First-principles data

r2SCAN+rVV10 predicts that In2O2IBr (Pmm2) has a theoretical Kane parameter E_p for the transition across the lowest direct bandgap of 0.73 eV and a theoretical absorption onset relative to the band gap of 0.66 eV.

r2SCAN+rVV10 gives Na2MgSnTe4 (I-42m) a theoretical Kane parameter E_p for the transition across the lowest direct bandgap of 0.00 eV and a theoretical absorption onset relative to the band gap of 0.23 eV.

r2SCAN+rVV10 gives bismuth sulfobromide (P3m1) a theoretical Kane parameter E_p for the transition across the lowest direct bandgap of 0.51 eV and a theoretical absorption onset relative to the band gap of 0.10 eV.

DFT (r2SCAN) predicts that Hg3Ge3Si5O17 (P1) has a theoretical Kane parameter E_p for the transition across the lowest direct bandgap of 4.25 eV.

r2SCAN+rVV10 gives carbon nitride (Cmcm) a theoretical Kane parameter E_p for the transition across the lowest direct bandgap of 0.01 eV.

r2SCAN+rVV10 predicts that NbBr2F2 (Immm) has a theoretical Kane parameter E_p for the transition across the lowest direct bandgap of 0.02 eV.

r2SCAN+rVV10 gives Ge2ICl3 (Pm) a theoretical Kane parameter E_p for the transition across the lowest direct bandgap of 1.16 eV.

DFT (r2SCAN) predicts that Sr3GaSb3 (C2/m) has a theoretical Kane parameter E_p for the transition across the lowest direct bandgap of 0.00 eV and a theoretical absorption onset relative to the band gap of 0.36 eV.

r2SCAN+rVV10 gives ThTeS (Pnma) a theoretical Kane parameter E_p for the transition across the lowest direct bandgap of 0.00 eV.

r2SCAN+rVV10 gives BaHgO2 (R-3m) a theoretical Kane parameter E_p for the transition across the lowest direct bandgap of 0.00 eV.

r2SCAN+rVV10 gives cesium tetrachlorogallate (I41/a) (gap: HSE06, wavelength: 589, thickness: 500) a theoretical Kane parameter E_p for the transition across the lowest direct bandgap of 1.10 eV.

r2SCAN+rVV10 predicts that CaLa2GeBr4 (P-3m1) (gap: G0W0, wavelength: 1064, thickness: 500) has a theoretical Kane parameter E_p for the transition across the lowest direct bandgap of 1.03 eV.

DFT (r2SCAN) gives CaBe2P2 (P-3m1) a theoretical Kane parameter E_p for the transition across the lowest direct bandgap of 0.71 eV.

DFT (r2SCAN) predicts that SrGeTeS (Pmn21) has a theoretical Kane parameter E_p for the transition across the lowest direct bandgap of 3.66 eV.

DFT (r2SCAN) gives Ta2Ni3Se8 (Pbam) a theoretical Kane parameter E_p for the transition across the lowest direct bandgap of 0.00 eV.

r2SCAN+rVV10 predicts that NBBF (Cc) (gap: HSE06, wavelength: 589, thickness: 500) has a theoretical Kane parameter E_p for the transition across the lowest direct bandgap of 0.00 eV.

DFT (r2SCAN) gives GaSbO4 (Cmmm) (gap: HSE06, wavelength: 589, thickness: 500) a theoretical Kane parameter E_p for the transition across the lowest direct bandgap of 0.00 eV.

DFT (r2SCAN) predicts that LiCa3SnSb (Pmc21) (gap: G0W0, wavelength: 1064, thickness: 500) has a theoretical Kane parameter E_p for the transition across the lowest direct bandgap of 0.96 eV.

DFT (r2SCAN) predicts that thiogallate-type cadmium aluminum selenide has a theoretical Kane parameter E_p for the transition across the lowest direct bandgap of 7.44 eV and a theoretical absorption onset relative to the band gap of 0.08 eV.

DFT-PBE predicts that KICl2 (P63/mmc) (gap: HSE06, wavelength: 589, thickness: 500) has a theoretical Kane parameter E_p for the transition across the lowest direct bandgap of 0.00 eV.

r2SCAN+rVV10 gives barium disulfide (C2/c) a theoretical Kane parameter E_p for the transition across the lowest direct bandgap of 0.01 eV.

DFT (r2SCAN) predicts that In2(BF4)F (Pnnm) has a theoretical Kane parameter E_p for the transition across the lowest direct bandgap of 2.07 eV.

DFT (r2SCAN) gives RbCuO (Cmcm) a theoretical Kane parameter E_p for the transition across the lowest direct bandgap of 0.00 eV.

r2SCAN+rVV10 predicts that MgTiCl6 (R3) (gap: G0W0, wavelength: 238, thickness: 500) has a theoretical Kane parameter E_p for the transition across the lowest direct bandgap of 0.33 eV.